First-principles data

| Crystal | Symmetry | Case | Method | Result | lab value |
|---|---|---|---|---|---|
| rhombohedral CaAu3Ta9Nb2O30 | R3 | - | r2SCAN | theoretical density 8.72 g/cm^3; cohesive energy per atom 6.80 eV per atom | - |
| orthorhombic PdGe2 | Pnnm | - | r2SCAN | theoretical density 7.92 g/cm^3; ΔE vs. competing phases 103 meV/atom; cohesive energy per atom 4.13 eV per atom; electronic DOS g(E_F) 0.34 per eV per atom | - |
| monoclinic InSiO2(AsO4) | C2 | - | r2SCAN | theoretical density 4.42 g/cm^3; ΔE vs. competing phases 57 meV/atom; cohesive energy per atom 5.01 eV per atom | - |
| triclinic Ba15GdMnSc15O40 | P1 | - | r2SCAN | theoretical density 5.34 g/cm^3; ΔE vs. competing phases 39 meV/atom; cohesive energy per atom 6.32 eV per atom | - |
| hexagonal ordered Fe3Ge0.5Si0.5 | P-6m2 | - | r2SCAN | theoretical density 7.61 g/cm^3; cohesive energy per atom 4.66 eV per atom; electronic DOS g(E_F) 0.573 per eV per atom | - |
| hexagonal Sc2Ni9Ir | P-6m2 | - | r2SCAN | theoretical density 8.65 g/cm^3; ΔE vs. competing phases 60 meV/atom; cohesive energy per atom 5.02 eV per atom; electronic DOS g(E_F) 0.86 per eV per atom | - |
| Zr5Ge3 | I4/mcm | - | r2SCAN | theoretical density 7.08 g/cm^3; ΔE vs. competing phases 62 meV/atom; cohesive energy per atom 5.82 eV per atom; electronic DOS g(E_F) 0.88 per eV per atom | Zr5Ge3 (Mn5Si3 type, P63/mcm): density 7.29 g/cm³ (x-ray density) |
| orthorhombic Cu2W4O11Te2 | Immm | - | r2SCAN | theoretical density 7.03 g/cm^3; ΔE vs. competing phases 67 meV/atom; cohesive energy per atom 5.74 eV per atom; electronic DOS g(E_F) 0.21 per eV per atom | - |
| rhombohedral Sr2Ni3 | R-3m | - | r2SCAN | theoretical density 4.66 g/cm^3; ΔE vs. competing phases -17 meV/atom; cohesive energy per atom 3.56 eV per atom; electronic DOS g(E_F) 0.65 per eV per atom | - |
| Co5Pt2 | C2/m | - | r2SCAN | theoretical density 13.23 g/cm^3; ΔE vs. competing phases 56 meV/atom; cohesive energy per atom 5.06 eV per atom; electronic DOS g(E_F) 0.79 per eV per atom | - |
| trigonal Mg2BePCl3 | P-3m1 | - | SCAN | theoretical density 2.35 g/cm^3 | - |
| hexagonal MoSn2 | P6_222 | - | r2SCAN | theoretical density 8.86 g/cm^3; ΔE vs. competing phases 61 meV/atom; cohesive energy per atom 3.99 eV per atom; electronic DOS g(E_F) 0.40 per eV per atom | - |
| orthorhombic Zr7NbNi4Pd4Sn8 | Imm2 | - | r2SCAN | theoretical density 8.07 g/cm^3; ΔE vs. competing phases 24 meV/atom; cohesive energy per atom 5.20 eV per atom; electronic DOS g(E_F) 0.20 per eV per atom | - |
| Cs2PtAu2 | Cmce | - | r2SCAN+rVV10 | theoretical density 9.66 g/cm^3; ΔE vs. competing phases 13 meV/atom; cohesive energy per atom 3.34 eV per atom; electronic DOS g(E_F) 0.29 per eV per atom | - |
| K7Na8MoC16 | Pm | - | r2SCAN | theoretical density 2.10 g/cm^3; ΔE vs. competing phases 273 meV/atom; cohesive energy per atom 4.21 eV per atom | - |
| monoclinic AlIrBr6 | C2 | - | r2SCAN+rVV10 | theoretical density 5.46 g/cm^3; ΔE vs. competing phases -11 meV/atom; cohesive energy per atom 3.33 eV per atom | - |
| Ga2AlP3 | Cc | - | r2SCAN | theoretical density 3.52 g/cm^3; ΔE vs. competing phases 3 meV/atom; cohesive energy per atom 3.83 eV per atom | - |
| tetragonal AgBiF4 | I4_1/amd | - | r2SCAN | theoretical density 7.18 g/cm^3; ΔE vs. competing phases 16 meV/atom; cohesive energy per atom 3.54 eV per atom | - |
| W3B2C2 | P63/mmc | - | r2SCAN | theoretical density 14.12 g/cm^3; ΔE vs. competing phases 9 meV/atom; cohesive energy per atom 7.62 eV per atom; electronic DOS g(E_F) 0.10 per eV per atom | - |
| monoclinic Zn3Ta2O8 | C2/c | - | r2SCAN | theoretical density 7.16 g/cm^3; ΔE vs. competing phases -1 meV/atom; cohesive energy per atom 5.75 eV per atom | - |
| triclinic Sr2Ru2O9 | P-1 | - | r2SCAN | theoretical density 4.34 g/cm^3; ΔE vs. competing phases 51 meV/atom; cohesive energy per atom 4.83 eV per atom; electronic DOS g(E_F) 0.22 per eV per atom | - |
| FeSi-type CoGe | - | - | r2SCAN | theoretical density 9.05 g/cm^3; cohesive energy per atom 4.32 eV per atom; electronic DOS g(E_F) 0.251 per eV per atom | CoGe (Ni3Sn4 type, C2/m): density 8.24 g/cm³ (pycnometric) |
| rhombohedral SnSbTe3 | R3m | - | r2SCAN | theoretical density 6.20 g/cm^3; ΔE vs. competing phases 12 meV/atom; cohesive energy per atom 2.68 eV per atom; electronic DOS g(E_F) 0.53 per eV per atom | - |
| tetragonal SrLa2AlThN3 | I4mm | - | r2SCAN | theoretical density 6.21 g/cm^3; ΔE vs. competing phases 73 meV/atom; cohesive energy per atom 5.44 eV per atom; electronic DOS g(E_F) 0.28 per eV per atom | - |
| rhombohedral UCo2Ni3 | R3m | - | r2SCAN | theoretical density 11.43 g/cm^3; ΔE vs. competing phases 44 meV/atom; cohesive energy per atom 4.93 eV per atom; electronic DOS g(E_F) 0.58 per eV per atom | - |
| tetragonal Sc4GeSe3 | I4/mmm | - | r2SCAN | theoretical density 4.95 g/cm^3; ΔE vs. competing phases -2 meV/atom; cohesive energy per atom 5.11 eV per atom; electronic DOS g(E_F) 0.41 per eV per atom | - |
| V20PTe15 | Pm | - | PBEsol | theoretical density 7.11 g/cm^3; ΔE vs. competing phases 38 meV/atom; electronic DOS g(E_F) 0.49 per eV per atom | - |
| KZnSiO2(BO3) | P65 | no spin | r2SCAN | theoretical density 2.26 g/cm^3; cohesive energy per atom 5.41 eV per atom | - |
| α-RhBi2 | - | - | r2SCAN | theoretical density 11.63 g/cm^3; ΔE vs. competing phases -39 meV/atom; cohesive energy per atom 3.56 eV per atom; electronic DOS g(E_F) 0.17 per eV per atom | density 11.94 g/cm³ (α, X-ray) |
| alpha-cristobalite SiO2 | - | - | r2SCAN | theoretical density 2.32 g/cm^3; ΔE vs. competing phases 7 meV/atom; cohesive energy per atom 6.46 eV per atom | density 2.26 g/cm³ (cristobalite, X-ray density, phase in fly ash sintered at 1200 C, X-ray diffraction), cohesive energy 6.377 eV per atom (α-cristobalite, 0 K) |
| tetragonal Li4OCl2 | I4/mmm | - | r2SCAN | theoretical density 2.06 g/cm^3; ΔE vs. competing phases 14 meV/atom; cohesive energy per atom 3.70 eV per atom | - |
| orthorhombic B2AsP | Cmmm | - | r2SCAN+rVV10 | theoretical density 3.99 g/cm^3; ΔE vs. competing phases 161 meV/atom; cohesive energy per atom 4.95 eV per atom | - |